The (11-20) surface of KBiSeTe (R3m) (6.6 Å film) was studied in r2SCAN, where its electron affinity χ equals 3.35 eV. Within PBEsol, Al2InSi3C3N3 (P31m, No. 157) is found to have an εs of 10.5. Within PBEsol, the (110) surface of chalcopyrite AgInSe2 (I-42d) (6.4 Å film) is found to have an electron affinity χ of 4.40 eV. MnPd3Pt2 (C2, No. 5) was studied in r2SCAN (remark: not the ground state), where its net spin moment equals 0.91 μB per atom. the (110) BaZnP surface (C2/m, No. 12) (t_film = 11.7 Å) was studied in HSEsol+SOC, where its calculated bandgap equals 0.58 eV. the (0001) VIr3 surface (P6_3/mmc, No. 194) (t_film = 8.6 Å) was studied in HSE12s, where its vacuum work function equals 5.58 eV. Cs3AgAuI (C2/c) was studied in PBEsol, where its calculated bandgap equals 1.66 eV. Within r2SCAN+rVV10+SOC, Bi substituting for Sn (Bi_Sn) in SnGe5Se5Te (P3m1, No. 156) (substitution level 1/4) (remark: doubtful: it includes the strain energy of another functional's geometry) is found to have a substitution energy of 0.90 eV. Within HISS, NpS2 (P4/nmm, No. 129) is found to have a calculated bandgap of 0.00 eV. Within HSE06, a neutral Fr-site vacancy (V_Fr) in Fr2SiCl6 (Fm-3m, No. 225) (relative to the pure elements, supercell of 36 atoms) (remark: doubtful: it includes the strain energy of another functional's geometry) is found to have a formation energy E_f of 6.14 eV. The (001) surface of Sr3Au2Sn2 (C2/m) (15.1 Å film) was studied in r2SCAN, where its mean distance to the closest neighbouring atom equals 2.987 angstrom, its film thickness measured between the outermost atomic centers equals 13.04 angstrom and its minimum atomic pair distance r_min equals 2.704 angstrom. Within HISS, MnAg8Cu2 (C2/m, No. 12) is found to have a net spin moment of 0.42 μB per atom. Within HSE06, Fe5Al2 (R-3m, No. 166) is found to have a calculated bandgap of 0.00 eV. A neutral Rb-on-Au antisite (Rb_Au) in Rb3K2AuBi2 (R-3m, No. 166) (relative to the pure elements, supercell of 32 atoms) was studied in PBEsol, where its formation energy E_f equals 1.66 eV. The (001) surface of Sc4CoSb (C2/c) (12.6 Å film) was studied in r2SCAN+rVV10, where its surface energy equals 1.54 J m-2. A neutral Al vacancy (site 4 of 6) in Re4Al11 (P-1) (30-atom cell) was studied in r2SCAN, where its electronic density of states near the Fermi level (within about 0.4 eV) equals 0.353 states/eV per atom. Within r2SCAN, the (001) LiBiF4 surface (I4_1/a, No. 88) (t_film = 8.4 Å) is found to have an electron affinity χ of 3.02 eV. Within r2SCAN, ZrTi3V2C6 (C2/m) is found to have a minimum atomic pair distance r_min of 2.073 angstrom. Within SCAN+rVV10, the (110) MgSc3Pd2 surface (P4/mmm, No. 123) (t_film = 11.9 Å) (remark: doubtful: it includes the strain energy of another functional's geometry) is found to have a surface energy of 1.39 J m-2. A neutral Fe-site vacancy (V_Fe) (site 1 of 3) in Fe3Co (Cmmm, No. 65) (32-atom host supercell, Co-rich regime) was studied in r2SCAN+rVV10 (remark: doubtful: it includes the strain energy of another functional's geometry), where its formation energy E_f equals 2.62 eV. A neutral Fe-site vacancy (V_Fe) (site 1 of 3) in Fe14CoPt (Pm-3m, No. 221) (calculated in a cell of 32 atoms) was studied in r2SCAN, where its electronic density of states near the Fermi level (within about 0.4 eV) equals 0.569 states/eV per atom, its spin polarisation near the Fermi level equals -54.22 %, its net magnetic moment of the simulation cell (spin only) equals 78.2 μ_B and its maximum local spin moment equals 3.014 μ_B. A two-dimensional (2D) nanosheet of SbSe2 (R-3m, No. 166) (4-layer stack) was studied in r2SCAN+D3(BJ) (remark: doubtful: the result may have an error that comes from the set-up or the analysis), where its vacuum work function equals 5.43 eV. Within HSE06, a neutral H interstitial (H_i) in VMo3N4 (P-6m2, No. 187) (relative to the pure elements, supercell of 32 atoms) (remark: doubtful: it includes the strain energy of another functional's geometry) is found to have a formation energy E_f of 1.20 eV. Within SCAN0, Ag substituting for Hg (Ag_Hg) (next to 2 Se and 2 Te) in CdHg2SeTe2 (C2, No. 5) (substitution level 1/10) is found to have a maximum local spin moment of 0.226 μ_B. Within HSE06, VCr3 (P4/mmm, No. 123) is found to have an electronic density of states near the Fermi level (within about 0.4 eV) of 0.430 states/eV per atom. Within HSE03, the (100) surface of Ba2ThAg2Se5 (C2/m) (19.0 Å film) is found to have an electron affinity χ of 3.07 eV. Within PBEsol, a neutral Ba-site vacancy (V_Ba) in Ba2AuN2 (P-1, No. 2) (relative to the pure elements, supercell of 30 atoms) is found to have a formation energy E_f of 2.69 eV. Sr4Cu4BiSb3 (Imm2, No. 44) was studied in PBEsol, where its volume per atom equals 25.6 Å3/atom. Within r2SCAN, the (11-20) surface of LaZrSbO6 (P312) (10.8 Å film) is found to have a surface energy of 1.28 J m-2. Within EV93, a neutral Pt-site vacancy (V_Pt) in Rb2PtH4 (P4_2/mnm, No. 136) (calculated in a cell of 56 atoms) is found to have a calculated largest eigenvalue gap in the neighborhood of the Fermi level of 2.678 eV and a calculated energy of the lowest unoccupied state relative to the highest occupied state of 2.678 eV. Vanadium substituting for Ta in TaWMoP3 (R3, No. 146) (substitution level 1/4) was studied in GAM, where its substitution energy equals -0.07 eV. A neutral Y-site vacancy (V_Y) (9-fold site) in Y2I3 (C2/m, No. 12) (calculated in a cell of 30 atoms) was studied in r2SCAN, where its calculated largest eigenvalue gap in the neighborhood of the Fermi level equals 0.368 eV and its calculated energy of the lowest unoccupied state relative to the highest occupied state equals 0.000 eV.